Simulation summary

At the DD-r2SCAN level, F on O's site next to In on Hf's site in monoclinic HfO2 (space group P21/c) (on the O site with 3 Hf neighbours at a mean 2.08 Å, net spin 1 μB at charge +1 and 0 μB at charge 0) (remark: such values missed their lab check) shows an E_em for electron capture at q = +1 (vertical, if radiative) of 4.40 eV.
At the HISS level, substitutional Tc on the Al site (TcAl) in alpha-aluminum(III) oxide (total spin moment of 2 μB in the 0 charge state and 1 μB in the -1 charge state) (remark: such values missed their lab check) shows an E_em for electron capture at q = 0 (vertical, if radiative) of 2.23 eV, a Franck-Condon photoionization energy for electron release from charge -1 of 4.51 eV, a vertical photoluminescence energy for hole capture at charge -1 of 4.94 eV and a vertical optical transition energy for hole ionization at q = 0 of 7.21 eV.
According to DD-r2SCAN, substitutional Ni on the Zr site (NiZr) in baddeleyite (zirconium(IV) oxide) (spin magnetic moments of 2 and 1 μB in charge states +2 and +1, respectively, metastable in charge state +1) (remark: the same atoms are lower as another defect; such values missed their lab check) has an E_em for electron capture at q = +2 (vertical, if radiative) of 4.03 eV.
According to HSE06 hybrid DFT, Mg on Ga's site next to a vacancy of Ga in wurtzite GaN (space group P63mc) (net spin 2 μB at charge 0 and 3 μB at charge -1, in a metastable form at charge 0) (remark: may be a broken-symmetry spin state; the spin is unsure; such energies were too low in their lab check) has an E_em for electron capture at q = 0 (vertical, if radiative) of 1.75 eV, a Franck-Condon photoionization energy for electron release from charge -1 of 2.66 eV, a vertical photoluminescence energy for hole capture at charge -1 of 0.55 eV and a vertical optical transition energy for hole ionization at q = 0 of 1.46 eV.
According to r2SCAN meta-GGA, the C–Mg complex (C_i–Mg_Si) in 4H-carborundum (space group P63mc) (quasi-cubic (k) Si site, total magnetic moment 1 μB for q = +1 and 0 μB for q = 0, metastable configuration for q = 0) (remark: it has rearranged away from the named sites; such energies were too low in their lab check) has an E_em for electron capture at q = +1 (vertical, if radiative) of 1.15 eV, a Franck-Condon photoionization energy for electron release from charge 0 of 2.57 eV and a vertical optical transition energy for hole ionization at q = +1 of 1.45 eV.
According to HSE06 hybrid DFT, an O interstitial (O_i) in hexagonal lanthanum sesquioxide (total spin moment of 1 μB in the -1 charge state and 0 μB in the -2 charge state) (remark: one charge is never the lowest (negative U); such energies were too low in their lab check) has an E_em for electron capture at q = -1 (vertical, if radiative) of 2.30 eV and a Franck-Condon photoionization energy for electron release from charge -2 of 4.83 eV.
At the HISS level, the vacancy–S complex (VGa–SO) in monoclinic gallium sesquioxide (4 O around the Ga site (mean 1.84 Å) and 3 Ga around the O site (mean 1.87 Å), M = 1 μ_B for charge 0, 0 μ_B for charge -1) (remark: the same atoms are lower as another defect; the host also self-traps holes; such values missed their lab check) shows a vertical photoluminescence energy for hole capture at charge -1 of 2.20 eV and a vertical optical transition energy for hole ionization at q = 0 of 4.97 eV.
According to HSE06 hybrid DFT, substitutional C on the O site (CO) in ordered Hf0.5Zr0.5O2 (space group Pc) (2Hf+2Zr-coordinated O site (mean 2.19 Å), net spin polarization 1 μB in the -1 charge state and 0 μB in the -2 charge state) (remark: one charge is never the lowest (negative U); the host also self-traps holes; such energies were too low in their lab check) has a vertical photoluminescence energy for hole capture at charge -2 of 1.90 eV and a vertical optical transition energy for hole ionization at q = -1 of 3.96 eV.